First-principles data

Crystal & Space group & Case & Functional & Remark & Result \\
\hline
4H-silicon carbide & - & substitutional Sn impurity at the C site, 4H polytype, hexagonal (h) C site, charge +1, 1 unpaired electron, no free-carrier scattering, 1e20 defects/cm³, averaged over directions & HSE06 (partly with r2SCAN force constants) + T-matrix and Boltzmann transport & the same calculation in r2SCAN missed its lab check on dopants that give free carriers; the defect's scattering is probably a little low; leaves out scattering by the defect's spin or reorientation; rough, as its electronic state depends on the k-points & lattice thermal conductivity reduction at room temperature 75 %; defect-induced thermal resistivity at room temperature 6.2 m K/kW \\
zincblende boron phosphide & - & substitutional C impurity at the B site, neutral, 1 unpaired electron, 1e20 defects/cm³ & PBEsol (partly with r2SCAN force constants) + T-matrix and Boltzmann transport & the same calculation in r2SCAN missed its lab check; leaves out scattering by the defect's spin or reorientation; from a small supercell, whose images affect the defect strongly; sensitive to a small gap between the defect's levels & lattice thermal conductivity reduction at room temperature 11 %; defect-induced thermal resistivity at room temperature 0.26 m K/kW \\
diamond-cubic Ge & Fd-3m & Re on Ge's site, charge -1, no free-carrier scattering, 1e20 defects/cm³ & PBEsol (partly with r2SCAN force constants) + T-matrix and Boltzmann transport & the same calculation in r2SCAN missed its lab check on dopants that give free carriers; the host's gap nearly or wholly closes in this functional & lattice thermal conductivity reduction at room temperature 37 %; defect-induced thermal resistivity at room temperature 12 m K/kW \\
cubic boron nitride & - & substitutional Fe impurity at the B site, neutral, 5 unpaired electrons, 1e20 defects/cm³ & PBEsol (partly with r2SCAN force constants) + T-matrix and Boltzmann transport & the same calculation in r2SCAN missed its lab check; leaves out scattering by the defect's spin or reorientation & lattice thermal conductivity reduction at room temperature 59 %; defect-induced thermal resistivity at room temperature 1.6 m K/kW \\
diamond cubic Si & Fd-3m & interstitial Zn, neutral, 1e20 defects/cm³ & HSE06 (partly with r2SCAN force constants) + T-matrix and Boltzmann transport & the same calculation in r2SCAN missed its lab check; from a small supercell, whose images affect the defect strongly & lattice thermal conductivity reduction at room temperature 54 %; defect-induced thermal resistivity at room temperature 6.8 m K/kW \\
magnesium oxide & #225 & substitutional Ge impurity at the Mg site, neutral, 1e20 defects/cm³ & PBEsol (partly with r2SCAN force constants) + T-matrix and Boltzmann transport & the same calculation in r2SCAN missed its lab check & lattice thermal conductivity reduction at room temperature 24 %; defect-induced thermal resistivity at room temperature 5.8 m K/kW \\
zincblende gallium arsenide & - & substitutional Co impurity at the Ga site, charge -1, 3 unpaired electrons, no free-carrier scattering, 1e20 defects/cm³ & r2SCAN + T-matrix and Boltzmann transport & this method missed its lab check on dopants that give free carriers; the defect's scattering is probably a little low; leaves out scattering by the defect's spin or reorientation; the change in the bonds probably reaches beyond the atoms calculated & lattice thermal conductivity reduction at room temperature 11 %; defect-induced thermal resistivity at room temperature 2.9 m K/kW \\
indium gallium zinc oxide & #160 & substitutional Nb impurity at the Ga site, ordered model, charge +2, no free-carrier scattering, 1e20 defects/cm³, averaged over directions & PBEsol (partly with r2SCAN force constants) + T-matrix and Boltzmann transport & the same calculation in r2SCAN missed its lab check on dopants that give free carriers; the defect's scattering is probably a little low; the real, disordered material conducts heat much less well; probably a little high, from the phonon mesh & lattice thermal conductivity reduction at room temperature 11 %; defect-induced thermal resistivity at room temperature 5.1 m K/kW \\
C & Fd-3m & interstitial Al, charge -1, no free-carrier scattering, 1e20 defects/cm³ & PBEsol (partly with r2SCAN force constants) + T-matrix and Boltzmann transport & the same calculation in r2SCAN missed its lab check on dopants that give free carriers; from a small supercell, whose images affect the defect strongly & lattice thermal conductivity reduction at room temperature 78 %; defect-induced thermal resistivity at room temperature 1.5 m K/kW \\
α-alumina & - & substitutional Bi impurity at the Al site, neutral, 1e20 defects/cm³, averaged over directions & r2SCAN + T-matrix and Boltzmann transport & this method missed its lab check; may not be converged in the phonon mesh & lattice thermal conductivity reduction at room temperature 38 %; defect-induced thermal resistivity at room temperature 16 m K/kW \\
β-silicon nitride & #176 & substitutional Mg impurity at the Si site, charge -2, no free-carrier scattering, 1e20 defects/cm³, averaged over directions & r2SCAN + T-matrix and Boltzmann transport & this method missed its lab check on dopants that give free carriers; the defect's scattering is probably a little low; this method makes the pure crystal's conductivity far too high; a defect's relative effect may be much too large & lattice thermal conductivity reduction at room temperature 48 % \\
rutile GeO2 & P42/mnm & Sb on Ge's site, charge +1, no free-carrier scattering, 1e20 defects/cm³, averaged over directions & PBEsol (partly with r2SCAN force constants) + T-matrix and Boltzmann transport & the same calculation in r2SCAN missed its lab check on dopants that give free carriers; the defect's scattering is probably a little low & lattice thermal conductivity reduction at room temperature 9.1 %; defect-induced thermal resistivity at room temperature 2.2 m K/kW \\
wurtzite GaN & P63mc & Na on Ga's site, charge -2, no free-carrier scattering, 1e20 defects/cm³, averaged over directions & HSE06 (partly with r2SCAN force constants) + T-matrix and Boltzmann transport & the same calculation in r2SCAN missed its lab check on dopants that give free carriers; the defect's scattering is probably a little low & lattice thermal conductivity reduction at room temperature 43 %; defect-induced thermal resistivity at room temperature 3.2 m K/kW \\
zinc-blende InP & F-43m & I on P's site, charge +2, no free-carrier scattering, 1e20 defects/cm³ & HSE06 (partly with r2SCAN force constants) + T-matrix and Boltzmann transport & the same calculation in r2SCAN missed its lab check on dopants that give free carriers; the defect's scattering is probably a little low & lattice thermal conductivity reduction at room temperature 72 %; defect-induced thermal resistivity at room temperature 36 m K/kW \\
bixbyite In2O3 & Ia-3 & interstitial Zn, charge +2, no free-carrier scattering, 1e20 defects/cm³ & PBEsol (partly with r2SCAN force constants) + T-matrix and Boltzmann transport & the same calculation in r2SCAN missed its lab check on dopants that give free carriers; the defect's scattering is probably a little low & lattice thermal conductivity reduction at room temperature 34 %; defect-induced thermal resistivity at room temperature 39 m K/kW \\
α-gallium oxide & #167 & substitutional P impurity at the Ga site, neutral, 1e20 defects/cm³, averaged over directions & PBEsol (partly with r2SCAN force constants) + T-matrix and Boltzmann transport & the same calculation in r2SCAN missed its lab check & lattice thermal conductivity reduction at room temperature 12 %; defect-induced thermal resistivity at room temperature 9.0 m K/kW \\
zincblende boron arsenide & - & Fe interstitial defect, neutral, 2 unpaired electrons, 1e20 defects/cm³ & PBEsol (partly with r2SCAN force constants) + T-matrix and Boltzmann transport & the same calculation in r2SCAN missed its lab check; leaves out scattering by the defect's spin or reorientation; from a small supercell, whose images affect the defect strongly & lattice thermal conductivity reduction at room temperature 88 %; defect-induced thermal resistivity at room temperature 5.9 m K/kW \\
m-hafnium oxide & - & substitutional B impurity at the Hf site, charge -1, B relaxed off the site, like an interstitial beside a vacancy, no free-carrier scattering, 1e20 defects/cm³, averaged over directions & r2SCAN + T-matrix and Boltzmann transport & this method missed its lab check on dopants that give free carriers; the defect's scattering is probably a little low; the host's anharmonic force constants fit less well than usual & lattice thermal conductivity reduction at room temperature 25 %; defect-induced thermal resistivity at room temperature 25 m K/kW \\
wurtzite beryllium oxide & - & substitutional H impurity at the O site, charge +1, no free-carrier scattering, 1e20 defects/cm³, averaged over directions & HSE06 (partly with r2SCAN force constants) + T-matrix and Boltzmann transport & the same calculation in r2SCAN missed its lab check on dopants that give free carriers; the defect's scattering is probably a little low & lattice thermal conductivity reduction at room temperature 47 %; defect-induced thermal resistivity at room temperature 2.3 m K/kW \\
cubic aluminum phosphide & - & Cu interstitial defect, charge +1, no free-carrier scattering, 1e20 defects/cm³ & r2SCAN + T-matrix and Boltzmann transport & this method missed its lab check on dopants that give free carriers; the defect's scattering is probably a little low & lattice thermal conductivity reduction at room temperature 55 %; defect-induced thermal resistivity at room temperature 11 m K/kW \\
wurtzite aluminum nitride & - & substitutional B impurity at the N site, charge +4, B relaxed off the site, like an interstitial beside a vacancy, no free-carrier scattering, 1e20 defects/cm³, averaged over directions & PBEsol (partly with r2SCAN force constants) + T-matrix and Boltzmann transport & the same calculation in r2SCAN missed its lab check on dopants that give free carriers; the defect's scattering is probably a little low & lattice thermal conductivity reduction at room temperature 68 %; defect-induced thermal resistivity at room temperature 6.9 m K/kW \\
cubic indium arsenide & #216 & indium vacancies, charge -3, no free-carrier scattering, 1e20 defects/cm³ & HSE06 (partly with r2SCAN force constants) + T-matrix and Boltzmann transport & the same calculation in r2SCAN missed its lab check on dopants that give free carriers; the defect's scattering is probably a little low; from a small supercell, whose images affect the defect strongly; a lower structure may have been missed; this charge state may not be the stable one & lattice thermal conductivity reduction at room temperature 66 %; defect-induced thermal resistivity at room temperature 70 m K/kW \\
zinc-blende GeSi & F-43m & Nb on Ge's site, ordered model, charge +1, Nb relaxed off the site, no free-carrier scattering, 1e20 defects/cm³ & PBEsol (partly with r2SCAN force constants) + T-matrix and Boltzmann transport & the same calculation in r2SCAN missed its lab check on dopants that give free carriers; from a small supercell, whose images affect the defect strongly; the real, disordered material conducts heat much less well & lattice thermal conductivity reduction at room temperature 61 %; defect-induced thermal resistivity at room temperature 15 m K/kW \\